When Sr substituting for Ca in CaTiF6 (C2/m) (1 in 4) is calculated with hybrid DFT (HSE06) (remark: doubtful: it includes the strain energy of another functional's geometry), the substitution energy E_sub is 0.3 eV.
When the point defect Zn_V (site 1 of 3) in V5S8 (#12) (1 out of 10) is calculated with optPBE-vdW (remark: doubtful: it includes the strain energy of another functional's geometry), the substitution energy E_sub is 1.6 eV.
We ran DFT (r2SCAN) on the point defect Mo_Nb in Heusler NbCo2Al (1 out of 8) and found that its substitution energy E_sub is 0.8 eV.
When the point defect Sn_Ge in Ni5GeSi (#123) (1 out of 4) is calculated with hybrid DFT (HSE06), the substitution energy E_sub is 0.3 eV.
When Si substituting for Ge in ZnGeO3 (Pnma) (1 in 8) is calculated with DFT (LDA) (remark: doubtful: it includes the strain energy of another functional's geometry), the substitution energy E_sub is -2.7 eV.
We ran DFT (LDA) on the point defect P_Si in Ge5Si (#155) (1 out of 8) (remark: doubtful: it includes the strain energy of another functional's geometry) and found that its substitution energy E_sub is 0.4 eV.
When the point defect Se_Bi in Rb2KAu3Bi2 (#166) (1 out of 8) is calculated with DFT (LDA) (remark: doubtful), the substitution energy E_sub is -0.6 eV.
We ran DFT (r2SCAN) on the point defect Sn_Si (site 2 of 4) in Ge3Si2 (#44) (1 out of 20) and found that its substitution energy E_sub is 0.3 eV.
We ran MACE-MPA-0 (machine-learned potential) on the point defect Sn_Ga in ScRu2Ga2 (#127) (1 out of 12) and found that its substitution energy E_sub is 0.8 eV.
When Sr substituting for Ca in CaCuPtGe2 (I-4m2) (1 in 5) is calculated with optB88-vdW (remark: doubtful: it includes the strain energy of another functional's geometry), the substitution energy E_sub is 0.0 eV.
When Al substituting for Si in Ti3SiN2 (P63/mmc) (1 in 8) is calculated with DFT (r2SCAN), the substitution energy E_sub is 0.0 eV.
When B substituting for Al (site 3 of 3) in In4GaAl3N8 (P3m1) (1 in 9) is calculated with PET-OMat-S (machine-learned potential), the substitution energy E_sub is 3.3 eV.
We ran r2SCAN+rVV10 on N substituting for S (site 2 of 2) in CsScS2 (R3m) (1 in 14) and found that its substitution energy E_sub is 3.8 eV.
We ran mBEEF on Sb substituting for Sn in CuSnBi (F-43m) (1 in 8) (remark: doubtful: it includes the strain energy of another functional's geometry) and found that its substitution energy E_sub is 0.2 eV.
When Fe substituting for Ni in Ni3In2Se2 (R-3m) (1 in 12) is calculated with DFT (r2SCAN), the substitution energy E_sub is 0.5 eV.
We ran MACE-MPA-0 (machine-learned potential) on Ga substituting for In (site 7 of 8) in In8Te3Se3S2 (Pm) (1 in 16) (remark: doubtful: it includes the strain energy of another functional's geometry) and found that its substitution energy E_sub is 0.0 eV.